## tantalum silicide (TaSi) (space group Fm-3m)
WC results
cell volume per atom: 17 Å3/atom